Calculated properties

Calculations on MgSnZn2O4 (Cm, monoclinic) with GGA-PBEsol (remark: doubtful) yield a hole effective mass (harmonic mean over directions) of 2.016 m_0.

Calculations on HfSn3S4Se4 (Cm, monoclinic) with TM yield a hole effective mass (harmonic mean over directions) of 0.545 m_0.

Calculations on CaLaAgTe3 (P21/m, monoclinic) with TASK yield a hole effective mass (harmonic mean over directions) of 0.467 m_0.

With SG4, we obtain for a sheet of scandium oxychloride (ScOCl) (Pmmn, orthorhombic) (2 layers) (remark: doubtful) a hole effective mass (harmonic mean over directions) of 0.755 m_0.